DFT results

GW (G₀W₀@PBE) run on B3NP2 in Imm2, +3% biaxial strain in the (100) plane finished: calculated lowest direct band-gap energy E_dir = 1.627 eV
GGA-PBEsol run on Ga2NP in P3m1, no. 156, (0001) in-plane biaxial strain of +3% finished: average volume per atom = 16 A^3/atom